Calculated properties

Crystal	Case	Method	Remark	BE(C 1s) minus that of C bonded to O and 2 C in H(hfac) gas with non-H neighbors at 1.31, 1.36 and 1.52 Å [eV]	Initial-state part of the C 1s shift (relative to C bonded to O and 2 C in gaseous Hhfac, 1.31, 1.36 and 1.52 Å from its heavy neighbours) [eV]	Final-state (screening) part of the C 1s shift (relative to C bonded to O and 2 C in gaseous Hhfac, 1.31, 1.36 and 1.52 Å from its heavy neighbours) [eV]
bare monoclinic HfO2(001)	C atom (bonded to O and 2 C, and to O of the surface) of intact adsorbed hexafluoroacetylacetone (enol), coverage 0.95 per nm²	r2SCAN ΔSCF on r2SCAN+rVV10 geometries	not checked against measurements; the surface is metastable, as it has a lower form; at best metastable, as a reacted form is lower; a bond of the surface opens	0.11	1.10	-0.99